alpha-plumbous oxide in #129, freestanding sheet, number of layers: 2; rev-vdW-DF2; computed bandgap: 2.04 eV [experimental value: bulk PbO (litharge (α, tetragonal), P4/nmm): band gap 1.9 eV]
CdMgO3Zn in #36; GGA-PBE; lattice parameter a: 3.401 Å; b: 18.11 Å; c: 5.312 Å